Calculated properties

Calculations on Ag substituting for Ni (Ag_Ni) (site 2 of 2) in SnZnNi6 (No. 187) (substituted fraction x = 1/18) with HSE06 (remark: doubtful: the cells may be in different spin or electronic states, so their differences needn't come from the stated change) yield a DOS within ~0.4 eV of EF of 0.256 states/eV per atom, a spin polarisation in the vicinity of the Fermi level of -10.35 %, a net magnetic moment of the simulation cell (spin only) of 12.47 Bohr magnetons and a max. atomic spin moment ms of 0.938 Bohr magnetons.
With PBEsol, we obtain for Y substituting for La (Y_La) in IrLa (No. 194) (substituted fraction x = 1/16) a DOS within ~0.4 eV of EF of 0.463 states/eV per atom.
With r²SCAN+rVV10, we obtain for V substituting for Co in Mn2CoGa (F-43m) (1 in 8) (remark: doubtful: the average over energy may be far from the value at the Fermi level itself, and can even change the other way) a DOS within ~0.4 eV of EF of 0.403 states/eV per atom and a spin polarisation in the vicinity of the Fermi level of 9.15 %.
Calculations on NaRuBi2O6 (R3) with SCAN yield a DOS within ~0.4 eV of EF of 0.485 states/eV per atom.
Calculations on ordered VSe0.75S0.25 (No. 6) with PBEsol yield a DOS within ~0.4 eV of EF of 0.913 states/eV per atom and a mixing energy relative to VS and VSe in the Pnma structure of 15.94 meV per atom.
Calculations on a neutral Ir vacancy (V_Ir) in IrMoZrHf (No. 216) (32-site supercell) with HISS yield a DOS within ~0.4 eV of EF of 0.562 states/eV per atom.
Calculations on a neutral C interstitial in Y5C (R-3m) (24-atom cell) with PBEsol yield a DOS within ~0.4 eV of EF of 1.126 states/eV per atom.
With LDA, we obtain for Hf4Ti2CN5 (P3m1) a DOS within ~0.4 eV of EF of 0.308 states/eV per atom.
Calculations on C substituting for Si in NiSi (Pmmn) (1 in 16) with PBEsol yield a DOS within ~0.4 eV of EF of 0.289 states/eV per atom.
Calculations on Zn substituting for Sn (Zn_Sn) (site 1 of 2) in Sn2InAg5Au4 (No. 156) (substituted fraction x = 1/8) with r²SCAN yield a DOS within ~0.4 eV of EF of 0.285 states/eV per atom.
With r²SCAN+D3(BJ), we obtain for Bi substituting for Nb (Bi_Nb) (site 2 of 2) in W2Nb2S5Te3 (No. 156) (substituted fraction x = 1/6) a DOS within ~0.4 eV of EF of 0.447 states/eV per atom.
With r²SCAN+SOC, we obtain for TaTiMg (No. 129) a DOS within ~0.4 eV of EF of 0.910 states/eV per atom.